Zn2Lu2AsSbO2 [P4mm, #99]
functional: DFT-PBEsol
elastic stiffness constant C33: 119.5 GPa
elastic stiffness constant C44: 18.56 GPa
Poisson's ratio (Hill): 0.316
longitudinal wave velocity of the polycrystalline aggregate: 3.839 km s⁻¹
aggregate shear-wave velocity V_S: 1.992 km s⁻¹
Debye temperature derived from elastic moduli: 257.1 K

ordered W1.5Mo1.5Al [R32, #155]
functional: DFT-HSE06
elastic stiffness constant C33: 426.9 GPa
elastic stiffness constant C44: 166.2 GPa
Poisson's ratio (Hill): 0.263
longitudinal wave velocity of the polycrystalline aggregate: 6.095 km s⁻¹
aggregate shear-wave velocity V_S: 3.456 km s⁻¹
Debye temperature derived from elastic moduli: 463.1 K

Zn3RhSc2 [R-3m, #166]
functional: DFT-PBEsol
elastic stiffness constant C33: 199.5 GPa
elastic stiffness constant C44: 67.04 GPa
intraband plasma frequency ω_p (isotropic average): 4.263 eV
Drude ħω_p (ab-plane component): 4.398 eV
intraband plasma frequency ω_p (E ∥ c): 3.979 eV
product of resistivity and electron mean free path, averaged over directions: 10.86 10⁻¹⁶ Ω m²

Pd2AgZn [P4/mmm]
functional: DFT-HSE06
elastic stiffness constant C33: 147.8 GPa
elastic stiffness constant C44: 75.42 GPa
Poisson's ratio (Hill): 0.345
longitudinal wave velocity of the polycrystalline aggregate: 4.242 km s⁻¹
aggregate shear-wave velocity V_S: 2.062 km s⁻¹
Debye temperature derived from elastic moduli: 278.3 K

LaAuAs [P63/mmc]
functional: HISS
elastic stiffness constant C33: 124.2 GPa
elastic stiffness constant C44: 51.25 GPa
Poisson's ratio (Hill): 0.267
longitudinal wave velocity of the polycrystalline aggregate: 4.130 km s⁻¹
aggregate shear-wave velocity V_S: 2.329 km s⁻¹
Debye temperature derived from elastic moduli: 268.5 K

Na2LiRhCl6 [R3]
functional: DFT-PBEsol
elastic stiffness constant C33: 21.27 GPa
elastic stiffness constant C44: 6.03 GPa
Poisson's ratio (Hill): 0.266
longitudinal wave velocity of the polycrystalline aggregate: 3.250 km s⁻¹
aggregate shear-wave velocity V_S: 1.835 km s⁻¹
Debye temperature derived from elastic moduli: 211.9 K

HfSrSb [I4/mmm, #139]
functional: SG4
elastic stiffness constant C33: 54.49 GPa
elastic stiffness constant C44: 31.47 GPa
Poisson's ratio (Hill): 0.235
longitudinal wave velocity of the polycrystalline aggregate: 3.392 km s⁻¹
aggregate shear-wave velocity V_S: 1.997 km s⁻¹
Debye temperature derived from elastic moduli: 215.9 K

ZnTi3C2 MAX phase
functional: DFT-PBEsol
elastic stiffness constant C33: 265.1 GPa
elastic stiffness constant C44: 73.45 GPa
Poisson's ratio (Hill): 0.237
longitudinal wave velocity of the polycrystalline aggregate: 7.437 km s⁻¹
aggregate shear-wave velocity V_S: 4.368 km s⁻¹
Debye temperature derived from elastic moduli: 624.9 K

V2TiW3C6 [P3m1, #156]
functional: DFT-PBEsol
elastic stiffness constant C33: 529.0 GPa
elastic stiffness constant C44: 230.6 GPa
Poisson's ratio (Hill): 0.270
longitudinal wave velocity of the polycrystalline aggregate: 7.327 km s⁻¹
aggregate shear-wave velocity V_S: 4.110 km s⁻¹
Debye temperature derived from elastic moduli: 638.6 K

Y3AsTe2 [P-3m1]
functional: DFT-PBEsol
elastic stiffness constant C33: 98.11 GPa
elastic stiffness constant C44: 60.04 GPa
Poisson's ratio (Hill): 0.274
longitudinal wave velocity of the polycrystalline aggregate: 4.451 km s⁻¹
aggregate shear-wave velocity V_S: 2.483 km s⁻¹
Debye temperature derived from elastic moduli: 275.6 K

Ir4Nb [I4/m, #87]
functional: DFT-PBEsol
elastic stiffness constant C33: 523.5 GPa
elastic stiffness constant C44: 239.7 GPa
Poisson's ratio (Hill): 0.264
longitudinal wave velocity of the polycrystalline aggregate: 5.522 km s⁻¹
aggregate shear-wave velocity V_S: 3.127 km s⁻¹
Debye temperature derived from elastic moduli: 423.5 K

Co4S3OCl4 [P3m1, #156]
functional: r2SCAN+rVV10
elastic stiffness constant C33: 31.07 GPa
elastic stiffness constant C44: 6.31 GPa
Poisson's ratio (Hill): 0.262

HfZrGeS6 [P3m1, #156]
functional: rVV10
elastic stiffness constant C33: 41.19 GPa
elastic stiffness constant C44: 10.02 GPa
Poisson's ratio (Hill): 0.252

Pt2Ta5Ti [P-4m2, #115]
functional: DFT-PBEsol
elastic stiffness constant C33: 447.3 GPa
elastic stiffness constant C44: 86.22 GPa
Poisson's ratio (Hill): 0.293
longitudinal wave velocity of the polycrystalline aggregate: 4.801 km s⁻¹
aggregate shear-wave velocity V_S: 2.598 km s⁻¹
Debye temperature derived from elastic moduli: 337.9 K

TlLa2MgN [P4/mmm, #123]
functional: DFT-PBEsol
elastic stiffness constant C33: 96.37 GPa
elastic stiffness constant C44: 57.96 GPa
Poisson's ratio (Hill): 0.247
longitudinal wave velocity of the polycrystalline aggregate: 4.230 km s⁻¹
aggregate shear-wave velocity V_S: 2.450 km s⁻¹
Debye temperature derived from elastic moduli: 283.9 K

Ti3MoGa2 [P4/mmm]
functional: DFT-PBEsol
elastic stiffness constant C33: 199.8 GPa
elastic stiffness constant C44: 65.50 GPa
intraband plasma frequency ω_p (isotropic average): 2.300 eV
Drude ħω_p (ab-plane component): 2.510 eV
product of resistivity and electron mean free path, averaged over directions: 24.32 10⁻¹⁶ Ω m²
(ρλ)_ab: 19.95 10⁻¹⁶ Ω m²

ZrAu4 [I4/m]
functional: DFT-PBEsol
elastic stiffness constant C33: 203.7 GPa
elastic stiffness constant C44: 65.80 GPa
Poisson's ratio (Hill): 0.382
longitudinal wave velocity of the polycrystalline aggregate: 3.720 km s⁻¹
aggregate shear-wave velocity V_S: 1.625 km s⁻¹
Debye temperature derived from elastic moduli: 210.3 K

InSr2O4 [I4/mmm, #139]
functional: DFT-PBEsol
elastic stiffness constant C33: 203.2 GPa
elastic stiffness constant C44: 32.96 GPa
Poisson's ratio (Hill): 0.309
longitudinal wave velocity of the polycrystalline aggregate: 5.321 km s⁻¹
aggregate shear-wave velocity V_S: 2.796 km s⁻¹
Debye temperature derived from elastic moduli: 375.9 K

Ir5Ni [P-6m2, #187]
functional: DFT-PBEsol
elastic stiffness constant C33: 602.6 GPa
elastic stiffness constant C44: 97.37 GPa
intraband plasma frequency ω_p (isotropic average): 6.841 eV
Drude ħω_p (ab-plane component): 7.283 eV
intraband plasma frequency ω_p (E ∥ c): 5.856 eV
product of resistivity and electron mean free path, averaged over directions: 5.655 10⁻¹⁶ Ω m²

RhSrAs [P6_3/mmc, #194]
functional: GAM
elastic stiffness constant C33: 69.51 GPa
elastic stiffness constant C44: 22.03 GPa
Poisson's ratio (Hill): 0.328
longitudinal wave velocity of the polycrystalline aggregate: 3.910 km s⁻¹
aggregate shear-wave velocity V_S: 1.977 km s⁻¹
Debye temperature derived from elastic moduli: 228.0 K

MoTaAlC [P63mc]
functional: DFT-PBEsol
elastic stiffness constant C33: 334.7 GPa
elastic stiffness constant C44: 157.6 GPa
Poisson's ratio (Hill): 0.234
longitudinal wave velocity of the polycrystalline aggregate: 6.269 km s⁻¹
aggregate shear-wave velocity V_S: 3.692 km s⁻¹
Debye temperature derived from elastic moduli: 510.4 K

HfCu2As2 [P-3m1, #164]
functional: DFT-PBEsol
elastic stiffness constant C33: 187.3 GPa
elastic stiffness constant C44: 33.44 GPa
Poisson's ratio (Hill): 0.346
longitudinal wave velocity of the polycrystalline aggregate: 4.505 km s⁻¹
aggregate shear-wave velocity V_S: 2.186 km s⁻¹
Debye temperature derived from elastic moduli: 286.9 K

Ti2Mo3WC3 [P3m1]
functional: DFT-PBEsol
elastic stiffness constant C33: 459.6 GPa
elastic stiffness constant C44: 99.65 GPa
Poisson's ratio (Hill): 0.279
longitudinal wave velocity of the polycrystalline aggregate: 6.881 km s⁻¹
aggregate shear-wave velocity V_S: 3.812 km s⁻¹
Debye temperature derived from elastic moduli: 547.9 K

In2GaPBi2 [P3m1, #156]
functional: DFT-PBEsol
elastic stiffness constant C33: 81.24 GPa
elastic stiffness constant C44: 17.11 GPa
Poisson's ratio (Hill): 0.316
longitudinal wave velocity of the polycrystalline aggregate: 3.248 km s⁻¹
aggregate shear-wave velocity V_S: 1.685 km s⁻¹
Debye temperature derived from elastic moduli: 177.8 K